{"compound": "NaAuC2N2", "space_group": "R-3, #148", "system": "at 7.5 GPa", "method": "HSE", "calculated band gap [eV]": 0.97}
{"compound": "HfTaSi2", "space_group": "Cmmm", "method": "r²SCAN", "remark": "doubtful", "density of states within about 0.2 eV of the Fermi level [states/eV per atom]": 0.470}
{"compound": "Ba3Al3SiGe2", "space_group": "R32", "system": "+1.5% biaxial strain in the (0001) plane", "method": "SCAN", "density of states within about 0.2 eV of the Fermi level [states/eV per atom]": 0.505}
{"compound": "MgPb", "space_group": "Pmma", "system": "-1.5% biaxial strain in the (001) plane", "method": "r²SCAN", "remark": "without LO-TO splitting", "highest zone-center phonon [cm⁻¹]": 177}